HSE06 run on KSrHgAs in F-43m finished: calculated band gap = 1.26 eV